crystal  case  theory  remark  C_Q (e²qQ/h) of ⁷¹Ga [MHz]  η (EFG)
low-density amorphous structure of InGaZnO4 at 5.24 grams per cubic centimetre  Ga atom (bonded to 4 O; 3.96 Å from the defect) at interstitial H (charge -1; as H on metal; nearest metals In at 1.7 Å, Ga at 3.1 Å, Ga at 3.5 Å, Zn at 3.7 Å and Ga at 3.7 Å)  DFT-r2SCAN  such values missed their lab check; a learned potential made the glass; usually not the lowest form at this charge; the sign means little, as η is near 1  -14.4  0.90